DFT results

Task: estimate the HSE06 result for Ti_Zr in ScZrGa4 (F-43m) (on 1 of 4 sublattice sites).
Answer: density of states within about 0.4 eV of the Fermi level 0.341 states/eV per atom

Q: What does mBEEF give for Sn_Al in ScW2Al4 (I4/mmm) (on 1 of 16 sublattice sites) (remark: doubtful: it includes the strain energy of another functional's geometry)?
A: The substitution energy is 0.9 eV.

Q: What does PBEsol give for a (111)-oriented Ti6Ga2C surface (Fm-3m) (14.0 Å slab) (remark: doubtful)?
A: The magnetic moment is 0.2 μB/atom.

Q: What does HSE06 give for a (001)-oriented Ru4Ni surface (Immm) (13.1 Å slab)?
A: The work function is 4.3 eV.

Task: estimate the HISS result for Mg3RhCu2 (P4/mmm).
Answer: density of states within about 0.2 eV of the Fermi level 0.257 states/eV per atom

Task: estimate the r²SCAN+D4 result for a (10-11)-oriented In3Se2 surface (R-3m) (3.5 Å slab).
Answer: surface energy 0.6 J/m2

Task: estimate the DD-RSH-CAM result for Ru_Cu in chalcopyrite-type CuPN2 (25% Ru substitution).
Answer: calculated widest gap near the Fermi level 1.823 eV, calculated gap between filled and empty levels 1.823 eV, net spin moment of the cell 1 μB and largest spin moment on one atom 0.710 μB

Task: estimate the r2SCAN result for Sc8Fe2InGa5 (I4/mmm).
Answer: density 5.352 g/cm³, mean distance to the nearest neighbour 2.836 Å, lattice constant a 4.593 Å, lattice constant c 27.50 Å, mean distance from Ga to its 14 nearest neighbours 3.087 Å and mean distance from In to its 14 nearest neighbours 3.174 Å

Q: What does r²SCAN+SOC give for a (100)-oriented MoAl surface (P4/nmm) (6.4 Å slab)?
A: The work function is 4.0 eV.

Q: What does PBEsol give for a (110)-oriented Ba3Ga4Si2 surface (C2/m) (16.2 Å slab)?
A: The density of states within about 0.2 eV of the Fermi level is 0.530 states/eV per atom.

Q: What does HSE06 give for a (110)-oriented CaPtZn3 surface (Cmcm) (5.1 Å slab)?
A: The calculated band gap is 0.0 eV.

Task: estimate the PBEsol result for neutral V_Ba (15-fold site) in Ba3Ga2 (P4/mbm) (40-atom host supercell).
Answer: density of states within about 0.4 eV of the Fermi level 1.234 states/eV per atom

Task: estimate the PBEsol result for Ru substituting for Co in Heusler Co2MnGa (Fm-3m) (1 in 16).
Answer: lattice constant a 5.655 Å, mean distance from the doped site to its 8 nearest neighbours 2.499 Å and change in volume per atom 1.154 %

Task: estimate the r2SCAN result for CaMg2Au2 (I4/mmm).
Answer: density of states within about 0.4 eV of the Fermi level 0.415 states/eV per atom

Task: estimate the HSE12s result for a (010)-oriented Hf3TaNb2C6 surface (C2/m) (4.8 Å slab) (remark: doubtful: it includes the strain energy of another functional's geometry).
Answer: surface energy 3.9 J/m2

Q: What does r²SCAN+D3(BJ)-ATM give for alpha-Nb3Br8?
A: The density of states within about 0.4 eV of the Fermi level is 0.254 states/eV per atom.

Task: estimate the DD-RSH-CAM result for Co_Fe in K3NaFe2O8 (P-3m1) (on 1 of 6 sublattice sites).
Answer: largest spin moment on one atom 3.090 μB

Q: What does vdW-DF2 give for a (11-20)-oriented Cs2PdTeO6 surface (P-3m1) (9.6 Å slab) (remark: doubtful: it includes the strain energy of another functional's geometry)?
A: The surface energy is 0.4 J/m2.

Q: What does r2SCAN give for Sr substituting for Rb in RbLaTl2Br6 (R3) (1 in 4)?
A: The substitution energy is 0.7 eV.

Q: What does LDA give for GaAl2As3 (Pmn21)?
A: The calculated smallest direct gap is 1.190 eV.

Q: What does r²SCAN+rVV10 give for TiPtGa (P63/mmc)?
A: The density of states within about 0.2 eV of the Fermi level is 0.568 states/eV per atom.

Q: What does PBEsol give for CsLiCdO2 (C2/m)?
A: The volume is 17 Å³/atom.

Q: What does r²SCAN+D3(BJ) give for LiYI4 (P2/m)?
A: The volume is 37 Å³/atom.

Task: estimate the r²SCAN+rVV10 result for neutral Cr_Hf in HfCrAl6 (P4/mmm) (32-atom simulation cell, with respect to the elemental phases).
Answer: formation energy 1.7 eV

Task: estimate the r2SCAN result for neutral I_Pt in a sheet of AcPtI (24-atom host supercell) (remark: doubtful: the moment doesn't fit the electron count, so bands are partly filled on this k-mesh).
Answer: net spin moment of the cell 0.555 μB and largest spin moment on one atom 0.022 μB

Task: estimate the PBEsol+DMFT result for a neutral Ta vacancy (next to 1 Co, 4 Mo and 3 Ru) in Ta4Mo2RuCo (R-3m) (32-atom cell).
Answer: largest lasting moment of a d shell in the paramagnet 0.521 μB and largest instantaneous moment of a d shell 1.690 μB

Task: estimate the HISS result for a (11-20)-oriented Sc2CuGa3 surface (P3m1) (6.3 Å slab) (remark: doubtful: it includes the strain energy of another functional's geometry).
Answer: surface energy 1.6 J/m2

Task: estimate the r2SCAN result for MgZrRhNi (F-43m).
Answer: lattice constant a 6.305 Å

Task: estimate the PBEsol result for a (100)-oriented IrB2 surface (Pmmn) (7.8 Å slab).
Answer: work function 5.2 eV

Q: What does SCAN+rVV10 give for LiAl4InS4Se4 (P-42m)?
A: The hole mass (harmonic mean over directions) is 1.266 m_e.

Task: estimate the HSEsol result for MgSc2MnO6 (R-3).
Answer: largest spin moment on one atom 2.737 μB

Task: estimate the HSE06 result for Cu2ZnSnS4 (I-4).
Answer: calculated widest gap near the Fermi level 1.432 eV and calculated gap between filled and empty levels 1.432 eV